| Compound | System | Method | Remark | Result |
|---|---|---|---|---|
| a-InZnO (In:Zn = 1:2) | O atom (bonded to 2 In and 2 Zn at 1.98 to 2.22 Å), defect-free, melt-quenched sample 6 | HSE06 on r2SCAN geometries | such values missed their lab check; a learned potential made the glass; the sign means little, as η is near 1 | nuclear quadrupole coupling constant C_Q of ¹⁷O -2.89 MHz |
| a-GaZnO (Ga:Zn = 5:1) | O atom (bonded to 3 Ga; 3.88 Å from the defect) at an O vacancy holding one H (charge +1; as H on metal; the missing O was bonded to 2 Ga and 1 Zn; nearest metals Ga at 1.8 Å, Ga at 2.2 Å, Zn at 2.4 Å, Ga at 2.9 Å and Ga at 3.1 Å) | r²SCAN | such values missed their lab check; a learned potential made the glass | nuclear quadrupole coupling constant C_Q of ¹⁷O 6.04 MHz; EFG tensor asymmetry 0.12 |